Task: estimate the PBE result for AlInSc2N4 (space group P2/m) (ε_[001] = +2.25%, uniaxial).
Answer: electron band mass 0.52 m0

Q: What does PBE+D3(BJ) give for Al2Ga2P3As (space group Pm) (+3.6% equibiaxial strain in (100), other strain components zero)?
A: The electron band mass is 0.10 m0.

Task: estimate the PBE result for orthorhombic FeS2.
Answer: electron band mass 1.48 m0

Q: What does PBEsol give for LuYSi2O7 (space group C2) (ε_[001] = +1.6%, uniaxial)?
A: The electron band mass is 0.47 m0.

Task: estimate the PBE+D3(BJ) result for W2Mo2Se7Te (space group P3m1) (-4.5% biaxial strain in the (0001) plane).
Answer: electron band mass 0.39 m0

Q: What does PBEsol give for B-Ta2O5 (space group C2/c)?
A: The electron band mass is 1.81 m0.

Q: What does r2SCAN give for Pb4S2SeTe (space group R3m) (remark: doubtful)?
A: The electron band mass is 0.16 m0.

Q: What does PBE give for In3YO6 (space group R3) (fixed BiIn3O6 cell)?
A: The electron band mass is 0.24 m0.

Q: What does PBEsol give for Zn6K2O7 (space group P42/mnm) (under biaxial strain of +1.5% in the (100) plane)?
A: The electron band mass is 0.22 m0.

Task: estimate the r2SCAN result for Sc2BeP2S (space group P-6m2).
Answer: electron band mass 0.64 m0

Q: What does r2SCAN give for ScZnInO4 (space group R3m) (+2.25% biaxial strain in the (11-20) plane, other dimensions held)?
A: The electron band mass is 0.28 m0.

Q: What does LDA give for ZnMgO2 (space group Cm) (under biaxial strain of +2% in the (010) plane)?
A: The electron band mass is 0.25 m0.

Q: What does PBE give for SnCs2ICl5 (space group I4mm) (under biaxial strain of +1.5% in the (100) plane)?
A: The electron band mass is 0.58 m0.

Q: What does GLLB-SC give for Zn2SSe (space group P-4m2) (+0.75% biaxial strain in the (110) plane)?
A: The electron band mass is 0.15 m0.

Task: estimate the PBE+rVV10L result for PtHfS4 (space group P2/m).
Answer: electron band mass 0.46 m0

Q: What does revPBE give for wurtzite CuCl (ε_[1-100] = -1.6%, uniaxial)?
A: The electron band mass is 0.29 m0.
As measured, unstrained CuCl (γ, F-43m) has an electron mass of 0.415 m_e.

Task: estimate the PBEsol result for TiZrO4 (space group Pmn21).
Answer: electron band mass 0.93 m0

Task: estimate the LDA result for Pb2ZnO3 (space group P4mm).
Answer: electron band mass 0.39 m0

Q: What does LDA give for Li2TeO3 (space group Cc)?
A: The electron band mass is 0.91 m0.

Task: estimate the PBE result for Y2TiO5 (space group Cmcm) (remark: doubtful).
Answer: electron band mass 4.48 m0

Q: What does PBEsol give for GaYO3 (space group I4/mcm)?
A: The electron band mass is 0.80 m0.

Q: What does revTPSS give for NbRb3O8 (space group I-42m)?
A: The electron band mass is 2.56 m0.

Q: What does PBE give for TaGaSr2O6 (space group I4/m) (under biaxial strain of -0.5% in the (001) plane)?
A: The electron band mass is 1.40 m0.

Q: What does r2SCAN+D3(BJ)-ATM give for InSc4N5 (space group I4/m)?
A: The electron band mass is 0.53 m0.

Q: What does GFN1-xTB (tight binding) give for Mo2W2S7Se (space group Cm) (under biaxial strain of +2.4% in the (100) plane)?
A: The electron band mass is 0.77 m0.

Task: estimate the PBEsol result for CsSbP2O8 (space group P-3) (ε_[0001] = -1.6%, uniaxial).
Answer: electron band mass 1.04 m0

Q: What does PBE+D3(BJ) give for TiBr4 (space group C2/c) (under biaxial strain of +2.4% in the (001) plane)?
A: The electron band mass is 3.55 m0.

Task: estimate the GLLB-SC result for Cd5PbS2Se4 (space group Cm) (ε_[010] = +1.5%, uniaxial).
Answer: electron band mass 0.23 m0

Task: estimate the r2SCAN+D3(BJ) result for AlB7N8 (space group Fmm2) (at a pressure of 1 GPa) (remark: doubtful).
Answer: electron band mass 0.89 m0

Q: What does PW91 give for Ge2SSe (space group Cc)?
A: The electron band mass is 0.25 m0.

Task: estimate the PBE+D3(BJ) result for GaIn3Se4 (space group P3m1) (under uniaxial strain of +1% in the [0001] direction, other dimensions fixed).
Answer: electron band mass 0.08 m0

Q: What does PBEsol give for GaScN2 (space group P-4m2) (ε_[100] = +4.5%, uniaxial)?
A: The electron band mass is 0.29 m0.